DFT results

According to r²SCAN, Ca₂V₂O₇ (C2/m) has a volume of 14.7 Å^3/atom.